monoclinic ordered Sn$_{0.5}$Si$_{0.3}$Ge$_{0.2}$ in Cm by TPSS → average DOS within approximately ±0.4 eV of the Fermi level 0.090 states/eV per atom
tetragonal MgCu$_2$SnTe$_4$ in P$\bar{4}$2m, Cd-for-Cu substitution, doped with 25% cadmium by optB88-vdW → average DOS within approximately ±0.4 eV of the Fermi level 0.233 states/eV per atom
tetragonal CuCo$_2$Te$_4$ in I4$_1$/amd, P-for-Te substitution, 1 of 16 replaced by r2SCAN+SOC → average DOS within approximately ±0.4 eV of the Fermi level 0.357 states/eV per atom
triclinic ordered InP$_{0.5}$Sb$_{0.5}$ in P$\bar{1}$, Ge-for-P substitution (6-fold site), 1 of 9 replaced by HSE → average DOS within approximately ±0.4 eV of the Fermi level 0.246 states/eV per atom
CsCl-type CaPd in Pm-3m by HSE03 → average DOS within approximately ±0.4 eV of the Fermi level 0.340 states/eV per atom
tetragonal Nb$_8$Pd in I4/mmm, neutral N interstitial, supercell size: 27 atoms by r2SCAN+rVV10 → average DOS within approximately ±0.4 eV of the Fermi level 0.808 states/eV per atom
orthorhombic LaNiRuGe$_2$ in F222 by GGA-PBEsol → average DOS within approximately ±0.4 eV of the Fermi level 0.645 states/eV per atom, G$_H$ 66.50 GPa, isotropic Young's modulus in the Voigt–Reuss–Hill (VRH) scheme 169.5 GPa, Poisson's ratio ν$_H$ in the Hill approximation 0.275, v$_L$ (polycrystal) 5.053 km s⁻¹, S-wave velocity of the polycrystalline material 2.818 km s⁻¹
cubic Sc$_3$SiC in Pm$\bar{3}$m, In-for-Si substitution, doped with 12.5% indium by r²SCAN → average DOS within approximately ±0.4 eV of the Fermi level 0.390 states/eV per atom
cubic silver arsenate in P$\bar{4}$3n, Ta-for-As substitution, doped with 25% tantalum by WC → average DOS within approximately ±0.4 eV of the Fermi level 0.314 states/eV per atom
Au2Ag3Zn6 in C2/m by r2SCAN+SOC (remark: doubtful) → average DOS within approximately ±0.4 eV of the Fermi level 0.290 states/eV per atom
monoclinic NbW$_3$Ni$_4$Ge$_4$ in Pm by GGA-PBEsol → average DOS within approximately ±0.4 eV of the Fermi level 0.480 states/eV per atom
tetragonal LiZr$_3$ in I4/mmm, neutral missing Li atom, supercell size: 32 atoms by optB88-vdW → average DOS within approximately ±0.4 eV of the Fermi level 1.087 states/eV per atom
cubic VRu$_2$Zn in Fm$\bar{3}$m, neutral Zn-on-vanadium antisite, supercell size: 32 atoms by r²SCAN → average DOS within approximately ±0.4 eV of the Fermi level 0.790 states/eV per atom
γ′-TaCo$_3$ by r²SCAN → average DOS within approximately ±0.4 eV of the Fermi level 0.830 states/eV per atom
Zr3Au3Cu2 in P-62m by SG4 → average DOS within approximately ±0.4 eV of the Fermi level 0.909 states/eV per atom
tetragonal IrRh$_2$Ni$_5$ in I4/mmm, neutral missing Ir atom, supercell size: 32 atoms by r²SCAN → average DOS within approximately ±0.4 eV of the Fermi level 1.152 states/eV per atom, spin polarization near E$_F$ -46.13 %, M$_{tot}$ per cell 25.74 Bohr magnetons, largest atomic spin magnetic moment 0.997 Bohr magnetons